formula; symmetry; theory; result
YPaS3; Pnma; DFT (r2SCAN); "Y-site Vzz -3.36 ×10²¹ V/m²; asymmetry parameter of the electric field gradient at Y 0.77"
NaMnPaS4; Imma; DFT (r2SCAN); "Na-site Vzz -0.88 ×10²¹ V/m²; asymmetry parameter of the electric field gradient at Na 0.32; Na NQCC (absolute value) 2.21 MHz; highest ν_NQR(Na) 1.12 MHz; Mn-site Vzz 2.49 ×10²¹ V/m²; asymmetry parameter of the electric field gradient at Mn 0.87"